{"compound": "single hafnium atom on the (111) face of platinum", "method": "transition-state theory on PBEsol with r²SCAN+rVV10's prefactor", "remark": "the same calculation in r2SCAN+rVV10 missed its lab check on barriers", "rate per path of hopping in the easiest direction (25 °C) [s⁻¹]": 4.9e+08, "rate per path of hopping in the easiest direction (100 °C) [s⁻¹]": 2.7e+09, "rate per path of hopping in the easiest direction (250 °C) [s⁻¹]": 1.9e+10, "rate per path of hopping in the easiest direction (400 °C) [s⁻¹]": 5.5e+10}
{"compound": "isolated Al adatom on strained Cu(110) (in-plane ε_xx = ε_yy = −1.5%)", "method": "transition-state theory on RPBE with r²SCAN+rVV10's prefactor", "remark": "not checked against measurements", "rate per path of hopping in the easiest direction (25 °C) [s⁻¹]": 5.6e+08, "rate per path of hopping in the easiest direction (100 °C) [s⁻¹]": 3.3e+09, "rate per path of hopping in the easiest direction (250 °C) [s⁻¹]": 2.5e+10, "rate per path of hopping in the easiest direction (400 °C) [s⁻¹]": 7.5e+10}
{"compound": "single boron atom on the (211) face of molybdenum", "method": "transition-state theory on r²SCAN+rVV10", "remark": "this method missed its lab check on barriers; the slab's magnetism may be an artefact", "rate per path of hopping in the easiest direction (25 °C) [s⁻¹]": 0.018, "rate per path of hopping in the easiest direction (100 °C) [s⁻¹]": 16, "rate per path of hopping in the easiest direction (250 °C) [s⁻¹]": 38000, "rate per path of hopping in the easiest direction (400 °C) [s⁻¹]": 2.8e+06}
{"compound": "single-atom Pd on monolayer h-BN", "method": "transition-state theory on PBEsol with r²SCAN+rVV10's prefactor", "remark": "the same calculation in r2SCAN+rVV10 missed its lab check on barriers", "rate per path of hopping in the easiest direction (25 °C) [s⁻¹]": 1.8e+08, "rate per path of hopping in the easiest direction (100 °C) [s⁻¹]": 1.1e+09, "rate per path of hopping in the easiest direction (250 °C) [s⁻¹]": 8.5e+09, "rate per path of hopping in the easiest direction (400 °C) [s⁻¹]": 2.7e+10}
{"compound": "single boron atom on the (110) face of rhodium", "method": "transition-state theory on PBEsol", "remark": "the same calculation in r2SCAN+rVV10 missed its lab check on barriers", "rate per path of hopping in the easiest direction (25 °C) [s⁻¹]": 3.4e+06, "rate per path of hopping in the easiest direction (100 °C) [s⁻¹]": 6.9e+07, "rate per path of hopping in the easiest direction (250 °C) [s⁻¹]": 2.2e+09, "rate per path of hopping in the easiest direction (400 °C) [s⁻¹]": 1.5e+10}